{"formula": "Si dangling bond with three N back-bonds and added SH near the Si3N4 interface on the polar faces of GaN", "case": "N-face (000-1) GaN/a-Si3N4 interface 2, 1.0 Å into the Si3N4", "xc": "HISS", "remark": "one site in one model; one charge is only metastable; the glass itself may hold the carrier; a lower structure may be missing; the passivant also bonds to other atoms; the passivant doesn't stay bonded at the defect; the defect moves or rebonds away from this site; a nearby site is lower; a lower state of another sort isn't counted; the same calculation in HSE06 missed its lab check", "thermodynamic charge-state transition energy (+2/+1) from the valence band top of GaN [eV]": 4.39}